r²SCAN+D3(BJ) predicts that C6H2F4O2 (P2_1/c) (at 1 GPa) has a mean electron mass of 0.60 m_e.
PBEsol predicts that Cu2MgSiS4 (Pmn2_1) (+0.75% biaxial strain parallel to (100)) has a mean electron mass of 0.23 m_e.
rVV10 predicts that Ge2H12B2N2 (P2_1/c) has a mean electron mass of 0.81 m_e.
PBEsol predicts that SnMg2GeO4 (Cm) has a mean electron mass of 1.85 m_e.
r2SCAN gives BaSrLuFeO6 (F-43m) a mean electron mass of 0.92 m_e.
LDA predicts that Na3Ba3As2Bi (P-62m) (at 4.5 GPa) has a mean electron mass of 0.20 m_e.
r2SCAN gives Ta2Mg2O7 (C2/m) (under uniaxial strain of -1.5% in the [100] direction, other dimensions fixed) a mean electron mass of 1.75 m_e.
rev-vdW-DF2 predicts that SnPSe (Pnna) (-1% biaxial strain in the (001) plane) has a mean electron mass of 0.47 m_e.
HSE06 predicts that BaLiSeF (P4/nmm) has a mean electron mass of 0.59 m_e.
GLLB-SC gives CHBr3 (P6_3) (at 3 GPa) a mean electron mass of 3.64 m_e.
GLLB-SC predicts that digallium trisulfide (Cm) has a mean electron mass of 0.38 m_e.
r²SCAN+D4 predicts that tetragonal CHN (I4mm) (at 4 GPa) has a mean electron mass of 1.09 m_e.
PBEsol gives strontium nitride fluoride (Fd-3m) a mean electron mass of 0.34 m_e.
PBEsol predicts that Sr2HFBr2 (P-4m2) has a mean electron mass of 0.45 m_e.
mBJ predicts that Ag2POF5 (Imm2) has a mean electron mass of 0.76 m_e.
r2SCAN gives Zn2PbSTe2 (Imm2) (remark: doubtful) a mean electron mass of 0.75 m_e.
PBEsol gives wolframite indium orthoniobate (uniaxial [010] strain of +0.5%) a mean electron mass of 1.10 m_e.
PBEsol predicts that WHgF6 (R-3m) (remark: doubtful) has a mean electron mass of 6.06 m_e.
GLLB-SC predicts that Ca2GeS4 (P21/m) has a mean electron mass of 1.10 m_e.
SCAN predicts that Zn2TlKAs2 (P-3m1) (remark: doubtful) has a mean electron mass of 0.32 m_e.
rVV10 predicts that C18H8N4O2 (C2/m) (at 2 GPa) (remark: doubtful) has a mean electron mass of 1.21 m_e.
TASK predicts that GeBi2Te4 (R-3m) (+2% (10-10) biaxial strain, out-of-plane dimension fixed) has a mean electron mass of 0.17 m_e.
PBEsol gives lead(II) zirconate (R-3c) ([1-100]–[0001] shear strain: +4.5%) a mean electron mass of 0.34 m_e.
PBEsol predicts that Al4Ga2P3As3 (Pm) (-1% biaxial strain parallel to (001)) has a mean electron mass of 0.33 m_e.
PBEsol+U predicts that SnTiBa2O6 (P4/mmm) ([001]–[110] shear strain: +1.8%) has a mean electron mass of 0.40 m_e.
rev-vdW-DF2 gives Mg2Al2Te5 (P-3m1) (remark: doubtful) a mean electron mass of 0.14 m_e.
mTASK predicts that KCrTeO6 (P312) (at 5 GPa) (remark: doubtful) has a mean electron mass of 4.23 m_e.
MS-PBEl gives CaB2S4 (Cccm) a mean electron mass of 0.65 m_e.
r2SCAN predicts that Al5In2P3As4 (R3m) (at 4 GPa) has a mean electron mass of 0.33 m_e.
LDA predicts that C8H4N2Se2 (P21/c) (on the lattice of C8H4N2S2) (remark: doubtful) has a mean electron mass of 6.04 m_e.
HSE06+D3 gives GeH3Cl (Cmc21) (at 4 GPa) a mean electron mass of 0.48 m_e.
PBEsol predicts that Zn3Mg3S2Se4 (P3m1) (at 1 GPa) has a mean electron mass of 0.15 m_e.